ωB97M-V//ωB97X-D3(BJ) run on gaseous WSCl2, name: dichlorosulfidotungsten (remark: the singlet is spin-contaminated, so the true gap may differ much; a ground state's spin is unsure) finished: E(singlet) − E(triplet) = 0.04 eV
PBE0-D3(BJ)//ωB97X-D3(BJ) run on gaseous WCl5(NHMe2)⁻, triplet, anion of: pentachloro(dimethylamine)tungsten (remark: the singlet is spin-contaminated, so the true gap is probably about twice this) finished: E(singlet) − E(triplet) = 0.34 eV
ωB97M-V//ωB97X-D3(BJ) run on gaseous RhMeF⁻, triplet, anion of: fluoro(methyl)rhodium (remark: the singlet is spin-contaminated, so the true gap is probably about twice this) finished: E(singlet) − E(triplet) = 0.37 eV
B2GP-PLYP-D3(BJ)//ωB97X-D3(BJ) run on gaseous Mo(NtBu)Me2, name: (tert-butylimido)dimethylmolybdenum (remark: the singlet is spin-contaminated, so the true gap may differ much) finished: E(singlet) − E(triplet) = 0.16 eV
r2SCAN-D4//ωB97X-D3(BJ) run on gaseous ReO2H, name: hydridodioxorhenium (remark: the singlet is spin-contaminated, so the true gap may differ much; a ground state's spin is unsure) finished: E(singlet) − E(triplet) = 0.08 eV
B2GP-PLYP-D3(BJ)//ωB97X-D3(BJ) run on gaseous NiMe⁻, triplet, anion of: methylnickel (remark: the singlet is spin-contaminated, so the true gap is probably about twice this; a ground state's spin is unsure) finished: E(singlet) − E(triplet) = -0.56 eV
B2GP-PLYP-D3(BJ)//ωB97X-D3(BJ) run on gaseous NiOCl⁻, triplet, anion of: chlorooxonickel (remark: the singlet is spin-contaminated, so the true gap is probably about twice this) finished: E(singlet) − E(triplet) = 0.46 eV
PBE0-D3(BJ)//ωB97X-D3(BJ) run on gaseous Ru(acac)3⁺, triplet, cation of: tris(acetylacetonato)ruthenium (remark: the singlet is spin-contaminated, so the true gap is probably about twice this) finished: E(singlet) − E(triplet) = 0.26 eV